* SeZn (space group I-4m2, #119), biaxially strained by -1% in the (001) plane: PBE cell length a 4.012 Å, cell parameter along the c axis 5.787 Å